First-principles data

Within r2SCAN meta-GGA, a Hf atom occupying a La lattice site in rhombohedral perovskite LaAlO3 (substituted fraction x = 1/8) (remark: doubtful: it includes the strain energy of another functional's geometry) is found to have a ΔE_sub of 4.54 eV. Within r2SCAN meta-GGA, a Sn atom occupying a Ti lattice site in pyrochlore La2Ti2O7 [Fd-3m, cubic] (substituted fraction x = 1/8) is found to have a ΔE_sub of 4.30 eV. Within DFT (PBEsol), Cu substituting for Mg in MgO [P42/mnm] (1 in 16) (remark: doubtful: it includes the strain energy of another functional's geometry) is found to have a ΔE_sub of 4.55 eV. Within DFT (PBE), a P atom occupying a C lattice site (site 1 of 2) in Si3C2Ge [P21, monoclinic] (substituted fraction x = 1/8) (remark: doubtful: it includes the strain energy of another functional's geometry) is found to have a ΔE_sub of 0.31 eV. A Mo atom occupying a Fe lattice site in Fe2Ni [I4/mmm, tetragonal] (biaxial ε_∥ = -2% on (001), doping level 1/18) was studied in DFT (PBE) (remark: doubtful), where its ΔE_sub equals 0.20 eV. Cu substituting for Mg (site 2 of 2) in MgZn2O3 [P3m1] (1 in 6) was studied in PET-OMat-S (machine-learned potential), where its ΔE_sub equals 4.90 eV. Within MACE-MPA-0 (machine-learned potential), Ge substituting for Sn in A15 Zr3Sn [Pm-3n] (1 in 8) is found to have a ΔE_sub of -0.03 eV. A Fe atom occupying a Nb lattice site in NbWS2Se2 [P3m1, trigonal] (substituted fraction x = 1/4) was studied in PET-OMat-S (machine-learned potential) (remark: doubtful: it includes the strain energy of another functional's geometry), where its ΔE_sub equals 1.60 eV. P substituting for Si (site 2 of 3) in Ge2Si3 [C2/m] (1 in 18) was studied in MACE-MPA-0 (machine-learned potential), where its ΔE_sub equals -0.06 eV. Within PW91, a Sb atom occupying a Nb lattice site in Ba2ZrNbO6 [Fm-3m, cubic] (substituted fraction x = 1/4) (remark: doubtful: it includes the strain energy of another functional's geometry) is found to have a ΔE_sub of 5.06 eV. Within rev-vdW-DF2, an I atom occupying a Te lattice site (next to 3 Mo) in TiMoTe4 [P-6m2, hexagonal] (substituted fraction x = 1/16) is found to have a ΔE_sub of 0.15 eV. Si substituting for Sn in Ag2PbSnSe4 [I-4] (1 in 4) was studied in DFT (PBE) (remark: doubtful: it includes the strain energy of another functional's geometry), where its ΔE_sub equals -0.20 eV. A Sb atom occupying a S lattice site in a sheet of ZrSSe (substituted fraction x = 1/12) was studied in PET-OMat-S (machine-learned potential), where its ΔE_sub equals 2.92 eV. Within SCAN, a C atom occupying a N lattice site in willemite-II Si3N4 (substituted fraction x = 1/16) (remark: doubtful: it includes the strain energy of another functional's geometry) is found to have a ΔE_sub of 3.21 eV. Au substituting for Hg in CdHgTe2 [P3m1] (1 in 9) was studied in SCAN (remark: doubtful: it includes the strain energy of another functional's geometry), where its ΔE_sub equals 0.50 eV. Within DFT (PBEsol), a Na atom occupying a Hf lattice site in cubic Laves phase HfW2 (substituted fraction x = 1/8) is found to have a ΔE_sub of 4.69 eV.